Calculated properties

| Crystal | Space group | Case | Method | Result |
|---|---|---|---|---|
| Pt2Cs3Ge2Cl | Cmcm, no. 63 | - | r2SCAN+rVV10 | density 5.74 g/cm³; cohesive energy 3.87 eV/atom; states at Fermi level 0.194 per eV per atom |
| SnNaCl3 | Pnma, no. 62 | - | r2SCAN+rVV10 | density 3.23 g/cm³; energy above competing phases 4 meV/atom; cohesive energy 3.30 eV/atom |
| BiLaI2F | P-3m1, no. 164 | - | r2SCAN | density 5.95 g/cm³; energy above competing phases 16 meV/atom; cohesive energy 4.07 eV/atom |
| Cu2YbSi2 | I4/mmm, no. 139 | - | r2SCAN | density 7.63 g/cm³; energy above competing phases -82 meV/atom; cohesive energy 4.37 eV/atom; states at Fermi level 0.52 per eV per atom |
| BeZn2H2F4 | C2, no. 5 | - | r2SCAN | density 3.37 g/cm³; energy above competing phases 55 meV/atom; cohesive energy 3.64 eV/atom |
| HgKSb | P63/mmc, no. 194 | - | r2SCAN | density 5.78 g/cm³; cohesive energy 1.75 eV/atom; states at Fermi level 0.032 per eV per atom |
| GaICl4 | C2, no. 5 | - | rev-vdW-DF2 | density 2.96 g/cm³; energy above competing phases 31 meV/atom |
| BiSn2Ca2Na | P4mm, no. 99 | non-spin-polarized | r2SCAN | density 5.39 g/cm³; cohesive energy 2.91 eV/atom; states at Fermi level 0.309 per eV per atom |